Computed values

Sr4Zn4Ge19 in I-43m, (100) surface by r²SCAN → E_surf 0.77 J/m²